monoclinic Hg<sub>3</sub>Zn<sub>2</sub>Te<sub>5</sub> [Cm, No. 8] / r2SCAN meta-GGA / hole mass (harmonic mean over directions): 0.080 m_e